M'-yttrium orthotantalate (P2/c, No. 13), (010)-oriented surface, 10.8 Å film by PBEsol -> EA 3.54 eV
half-Heusler TiNiSi, (110)-oriented surface, 7.8 Å film by PBEsol -> EA 4.02 eV
beta-Sn3N4 (P63/m), (0001) surface, 3.4 Å film by PBEsol -> EA 4.90 eV
GaAl2P3, (010) film, about 12 Å thick ({110} on the underlying cubic axes), with As for the outermost P by HSE06@PBE -> EA 3.94 eV
orthorhombic Hf-Ti-Ni-Sn compound HfTiNi2Sn2 (Pmn21, No. 31), (110)-oriented surface, 11.5 Å film by WC -> EA 3.84 eV
monoclinic BiSbTe3 (P21/m, No. 11), atomically thin sheet, 1 layer by HSE06@PBE -> EA 4.12 eV
rutile hafnium(IV) oxide, (001)-oriented surface, 8.0 Å film by revTPSS -> EA 1.73 eV [observed: HfO2 (phase not stated): electron affinity 2.7 eV]
hexagonal PbCdSSe (P63mc, No. 186), (10-10)-oriented surface, 10.7 Å film by LDA -> EA 4.23 eV
cubic magnesium monoxide (MgO) (F-43m, No. 216), (110)-oriented surface, 8.0 Å film by LDA -> EA 2.91 eV [observed: MgO (Fm-3m): electron affinity 1 eV]
beta-Ge3N4 (P63/m), (0001) surface, 6.2 Å film by PBE -> EA 5.12 eV
rhombohedral In2TeSe (R3m, No. 160), atomically thin sheet, 1 layer by PBE+D3 (remark: doubtful) -> EA 3.76 eV
HfSnS4 (C2/m), sheet, 1 layer by LDA -> EA 6.51 eV